{"formula": "europium palladium silicide (Eu2PdSi3)", "sg": "P6/mmm", "xc": "r2SCAN", "slope of ω(P) for the highest-energy phonon [cm-1/GPa]": 8.6, "−∂ln ν/∂ln V for the topmost phonon mode": 1.44, "min. Grüneisen γ (modes ≥ 50 cm-1)": 0.34, "bulk modulus of elasticity [GPa]": 72}
{"formula": "zinc indium selenide", "sg": "P-42m", "xc": "r²SCAN+rVV10 and r²SCAN", "remark": "signs depend on the cell's orientation", "piezoelectric polarisation per unit strain, e14 [C/m2]": 0.25, "piezoelectric polarisation per unit strain, e36 [C/m2]": 0.23}
{"formula": "gallium aluminum nitride (GaAl3N4)", "sg": "P-43m", "xc": "r2SCAN", "position of the strongest infrared absorption band [cm-1]": 671, "intensity of the strongest infrared line [km/mol]": 4079, "total intensity of the IR-active modes [km/mol]": 7912, "highest polar longitudinal optical phonon frequency [cm-1]": 874}
{"formula": "ZnInON", "sg": "Pmc21", "case": "at 600 K", "xc": "r2SCAN", "frequency at 50% cumulative lattice thermal conductivity for 100 nm grains [cm-1]": 78, "frequency at 90% cumulative lattice thermal conductivity for 100 nm grains [cm-1]": 164}
{"formula": "bismuth tantalum oxide (Bi4Ta2O11)", "sg": "P-1", "xc": "r2SCAN", "upper limit of the phonon spectrum [cm-1]": 902, "mean phonon frequency [cm-1]": 294, "Debye temperature θ_D from the average phonon frequency [K]": 564, "largest phonon band gap [cm-1]": 0, "zero-point vibrational energy [meV atom⁻¹]": 54.6, "mass-specific isochoric heat capacity at 298 K [J/g·K]": 0.253}
{"formula": "cesium dichloroiodide", "sg": "R-3m", "case": "p-type carriers", "xc": "r²SCAN+SOC", "S (600 K, doping 1e+18 cm⁻³) [μV K⁻¹]": 765, "S (600 K, doping 1e+19 cm⁻³) [μV K⁻¹]": 566, "S (600 K, doping 1e+20 cm⁻³) [μV K⁻¹]": 369, "S (600 K, doping 1e+21 cm⁻³) [μV K⁻¹]": 173}
{"formula": "silver zinc zirconium fluoride (Ag2ZnZr2F14)", "sg": "C2/m", "xc": "r2SCAN", "remark": "without LO-TO splitting", "highest-frequency Γ mode without LO–TO splitting [cm-1]": 622}
{"formula": "indium niobium oxide (InNbO3)", "sg": "R-3", "xc": "r2SCAN", "formation energy [eV per atom]": -2.29}
{"formula": "gold indium sulfide (AuInS)", "sg": "P21/c", "case": "at T = 300 K", "xc": "r2SCAN", "v_median of heat carriers along the axis of largest κ [km/s]": 1.3, "median phonon lifetime (heat-carrying modes, κ_max direction) [ps]": 48}
{"formula": "Bi2Se2S", "sg": "Pnma", "xc": "r²SCAN+rVV10 and r²SCAN", "position of the strongest infrared absorption band [cm-1]": 79, "intensity of the strongest infrared line [km/mol]": 888, "total intensity of the IR-active modes [km/mol]": 3230, "highest polar longitudinal optical phonon frequency [cm-1]": 268}
{"formula": "barium palladium zirconium oxide (Ba2PdZrO6)", "sg": "Fm-3m", "xc": "r2SCAN", "static relative permittivity": 24.2}
{"formula": "CsAlMo2O8", "sg": "P-3m1", "case": "holes", "xc": "r²SCAN+SOC", "S (900 K, doping 1e+18 cm⁻³) [μV K⁻¹]": 830, "S (900 K, doping 1e+19 cm⁻³) [μV K⁻¹]": 631, "S (900 K, doping 1e+20 cm⁻³) [μV K⁻¹]": 434, "S (900 K, doping 1e+21 cm⁻³) [μV K⁻¹]": 244}
{"formula": "Pr(SO4)Cl", "sg": "P21/c", "xc": "r2SCAN", "upper limit of the phonon spectrum [cm-1]": 1289, "highest LO phonon frequency at Γ [cm-1]": 1286, "mean phonon frequency [cm-1]": 432, "Debye temperature θ_D from the average phonon frequency [K]": 829, "largest phonon band gap [cm-1]": 321, "zero-point vibrational energy [meV atom⁻¹]": 80.4}
{"formula": "Li3AlMo2O14As2", "sg": "P-1", "case": "CB electrons", "xc": "r²SCAN+SOC", "S (600 K, doping 1e+18 cm⁻³) [μV K⁻¹]": -767, "S (600 K, doping 1e+19 cm⁻³) [μV K⁻¹]": -569, "S (600 K, doping 1e+20 cm⁻³) [μV K⁻¹]": -370, "S (600 K, doping 1e+21 cm⁻³) [μV K⁻¹]": -174}
{"formula": "Y4OsBr4", "sg": "C2/c", "xc": "r²SCAN+rVV10", "average phonon frequency of the Y atoms [cm-1]": 149, "average phonon frequency of the Os atoms [cm-1]": 130, "average phonon frequency of the Br atoms [cm-1]": 104}
{"formula": "yttrium aluminum titanium oxide (YAlTiO5)", "sg": "Pbam", "xc": "HSE06", "ε_∞": 3.96, "real part of the refractive index": 1.99, "double refraction": 0.059, "R (below E_g)": 0.110, "high-frequency polarizability α_∞ [Å³ per formula unit]": 10.4}